First-principles data

Q: What does r2SCAN meta-GGA give for YNb4N6 (Cmcm)?
A: The hyperbolic window width is 0.33 eV and the mean ε2 over 800–2500 nm (interband only, no Drude term) is 20.

Task: estimate the r2SCAN meta-GGA result for Ta₄GeC₂Sb (P-6m2, #187).
Answer: hyperbolic window width 0.00 eV and mean ε2 over 800–2500 nm (interband only, no Drude term) 31

Task: estimate the r2SCAN meta-GGA result for Ca3CuAu6Ge4 (Imm2).
Answer: hyperbolic window width 0.00 eV and mean ε2 over 800–2500 nm (interband only, no Drude term) 32

Task: estimate the r2SCAN meta-GGA result for ordered Fe₂CoSn₀.₅Si₀.₅ (P-4m2, #115).
Answer: hyperbolic window width 0.00 eV and mean ε2 over 800–2500 nm (interband only, no Drude term) 16

Q: What does r2SCAN meta-GGA give for AuSb2P (Cm)?
A: The hyperbolic window width is 0.00 eV and the mean ε2 over 800–2500 nm (interband only, no Drude term) is 43.

Q: What does r2SCAN meta-GGA give for Ga₄Ir₃RhCa₂ (P-4m2, #115)?
A: The hyperbolic window width is 0.00 eV and the mean ε2 over 800–2500 nm (interband only, no Drude term) is 38.

Task: estimate the r2SCAN meta-GGA result for AlSc₂Y (Immm, #71).
Answer: hyperbolic window width 0.00 eV and mean ε2 over 800–2500 nm (interband only, no Drude term) 29

Q: What does r2SCAN meta-GGA give for InZn₅Cu₆ (Cmmm, #65)?
A: The hyperbolic window width is 0.00 eV and the mean ε2 over 800–2500 nm (interband only, no Drude term) is 8.3.

Q: What does r2SCAN meta-GGA give for SnPd₅La₂ (I4mm, #107)?
A: The hyperbolic window width is 0.00 eV and the mean ε2 over 800–2500 nm (interband only, no Drude term) is 43.

Task: estimate the r2SCAN meta-GGA result for Ga₃ZnLa₄ (I4/mmm, #139).
Answer: hyperbolic window width 0.00 eV and mean ε2 over 800–2500 nm (interband only, no Drude term) 34

Q: What does r2SCAN meta-GGA give for Ga₇Pd₅Ca (Imm2, #44)?
A: The hyperbolic window width is 0.00 eV and the mean ε2 over 800–2500 nm (interband only, no Drude term) is 54.

Q: What does r2SCAN meta-GGA give for Al₈LaSr₃ (P3m1, #156)?
A: The hyperbolic window width is 0.00 eV and the mean ε2 over 800–2500 nm (interband only, no Drude term) is 42.

Q: What does r2SCAN meta-GGA give for GaTi₄SbN₂ (P-6m2, #187)?
A: The hyperbolic window width is 0.00 eV and the mean ε2 over 800–2500 nm (interband only, no Drude term) is 37.

Q: What does r2SCAN meta-GGA give for Zn₄Pt₂Ni₃ (C2/m, #12)?
A: The hyperbolic window width is 0.00 eV and the mean ε2 over 800–2500 nm (interband only, no Drude term) is 40.

Task: estimate the r2SCAN meta-GGA result for Au₇AgCa₂ (P-4m2, #115).
Answer: hyperbolic window width 0.00 eV and mean ε2 over 800–2500 nm (interband only, no Drude term) 28

Q: What does r2SCAN meta-GGA give for Ga₇IrBa₂ (P-4m2, #115)?
A: The hyperbolic window width is 0.00 eV and the mean ε2 over 800–2500 nm (interband only, no Drude term) is 37.